{"formula": "glassy Ga₂O₃", "case": "Ga atom (bonded to 5 O; to 4 O without the defect; 3.66 Å from the defect) at an O vacancy holding two H (charge +2; as one H on metal and a hydroxyl; the missing O was bonded to 3 Ga; nearest metals Ga at 1.7 Å, Ga at 2.1 Å, Ga at 2.9 Å, Ga at 3.3 Å and Ga at 3.4 Å)", "xc": "HSE06 on r²SCAN geometries", "remark": "such values missed their lab check; a learned potential made the glass", "quadrupole coupling C_Q of ⁷¹Ga [MHz]": -27.3}
{"formula": "a-In-Ga-O (cation ratio In:Ga = 1:5)", "case": "Ga atom (bonded to 4 O; to 5 O without the defect; 2.20 Å from the defect) at an O vacancy holding one H (charge +1; as H on metal; the missing O was bonded to 4 Ga; nearest metals Ga at 1.9 Å, Ga at 2.2 Å, Ga at 2.3 Å, Ga at 2.5 Å and Ga at 3.3 Å)", "xc": "r²SCAN", "remark": "such values missed their lab check; a learned potential made the glass", "quadrupole coupling C_Q of ⁷¹Ga [MHz]": 16.1, "field-gradient asymmetry η": 0.34}
{"formula": "a-Ga-Zn-O (cation ratio Ga:Zn = 5:1)", "case": "Ga atom (bonded to 4 O at 1.83 to 1.94 Å), no defects, quench #7", "xc": "HSE06 on r²SCAN geometries", "remark": "such values missed their lab check; a learned potential made the glass", "quadrupole coupling C_Q of ⁷¹Ga [MHz]": -17.4}
{"formula": "a-Ga-Zn-O (cation ratio Ga:Zn = 1:1)", "case": "Ga atom (bonded to 5 O; 3.69 Å from the defect) at an O vacancy (charge 0; the missing O was bonded to 2 Ga and 1 Zn; nearest metals Zn at 1.5 Å, Ga at 1.6 Å, Ga at 2.5 Å, Zn at 3.0 Å and Ga at 3.3 Å)", "xc": "HSE06 on r²SCAN geometries", "remark": "such values missed their lab check; a learned potential made the glass", "quadrupole coupling C_Q of ⁷¹Ga [MHz]": -22.0}